crystal; space group; system; method; E_vac − E_F [eV]
tetragonal BPt; #139; (100) surface, 3.8 Å film; TM; 5.05
TaSi2C3; Cmc21; (110) surface, 14.8 Å film; TASK; 3.05
trigonal Mo2Ti; #164; (10-10) surface, 7.6 Å film; LDA; 4.42
F6NiSn2; -; substitutional gallium on the nickel site in a sheet, 1 in 4; r2SCAN; 4.25
IrScTi; -; (001) film, about 8 Å thick (on the ordered crystal's own axes); PBEsol; 3.31
tetragonal Ta2VW3; #123; (110) surface, 6.7 Å film; r2SCAN+SOC; 4.87
rhombohedral CaCoGa4Ni2; #166; (11-20) surface, 10.0 Å film; PBEsol; 4.28
tetragonal Ga3PdSc4; #123; (110) surface, 4.7 Å film; PBEsol; 3.71
Ru2CoAl2; I4/mmm; (001) surface, 14.0 Å film; PBEsol; 3.30
NiAs-type IrSn; P63/mmc; (110) surface, 10.4 Å film; SOGGA; 4.40
tetragonal CuGe2Hf; #129; (101) surface, 10.4 Å film; PBEsol; 4.88
tetragonal Ir4Pt5; #139; (100) surface, 12.4 Å film; HSE06; 5.19
tetragonal AgMnZn; #129; (110) surface, 5.9 Å film; HSE06; 4.46
tetragonal ordered Ba0.5Sr1.5Zn; #99; (110) surface, 8.3 Å film; HSE06; 2.69
tetragonal MnTa2; #139; (001) surface, 4.8 Å film; r2SCAN; 3.95
orthorhombic GaLa2NiSi2; #44; (100) surface, 4.1 Å film; HSE03; 2.65